DFT results

BaIr2B2 (space group Fddd) by HSE06 => calculated bandgap energy 0.0 eV
AgCdVO4 (space group Pnma) by HSE06 => calculated bandgap energy 3.5 eV
CuNi3O4 (space group I4/mcm) by r²SCAN+U => calculated bandgap energy 1.0 eV
K2Pd2Ge (space group R-3m) by r²SCAN => calculated bandgap energy 0.0 eV
Ca5La3Cu8O16 (space group P4/mmm) by r²SCAN => calculated bandgap energy 0.0 eV
BiCuS2 (space group Pnma) by HSE06+D3 => calculated bandgap energy 1.5 eV [experiment: band gap = 1.65 eV (approximate value)]
TmHO (space group P-43m) by HSE06 (remark: 4f levels left out) => calculated bandgap energy 4.2 eV
KNb3O6(SeO3)2 (space group R32) by r²SCANh => calculated bandgap energy 4.5 eV
tetragonal silver iodide by HSE06 with spin-orbit coupling => calculated bandgap energy 2.0 eV [experiment: AgI (phase not stated): band gap = 2.8 eV (298 K)]
SnWO4 (space group P-1) by r²SCAN+rVV10 => calculated bandgap energy 2.6 eV [experiment: SnWO4 (β, P213): band gap = 2.7 eV (approximate)]
ZnSi2O5 (space group Cccm) by HSE06 => calculated bandgap energy 6.2 eV
KHf2SbS6 (space group C2/m) by HSE06 => calculated bandgap energy 2.4 eV
ThNiPb (space group F-43m) by r²SCAN (remark: without spin-orbit coupling) => calculated bandgap energy 0.5 eV
CuCd3AlTe5 (space group P1) by HSE06 with spin-orbit coupling => calculated bandgap energy 1.5 eV
Re14RuOs (space group P3m1) by r²SCAN => calculated bandgap energy 0.0 eV
ordered In0.4Al0.6As (space group Cmc2_1) by r²SCANh => calculated bandgap energy 2.1 eV
ordered Ge0.125Si0.875C (space group P6_3mc) by HSE06 => calculated bandgap energy 3.1 eV
CdRe2O8 (cadmium perrhenate) (space group P-3m1) by HSE06 => calculated bandgap energy 5.5 eV
CsGa3Se5 (space group P2_1/c) by HSE06 => calculated bandgap energy 3.0 eV
La2BiO2 (space group Ibam) by r²SCAN => calculated bandgap energy 0.3 eV
Zn2AlO2N (space group Cmc2_1) by r²SCANh => calculated bandgap energy 3.1 eV
Pb7Bi4Te13 (space group P-1) by HSE06 => calculated bandgap energy 1.0 eV
KBa2P (space group R-3m) by r²SCAN => calculated bandgap energy 0.0 eV
Sc2ZnC2 (space group I4/mmm) by HSE06 => calculated bandgap energy 0.0 eV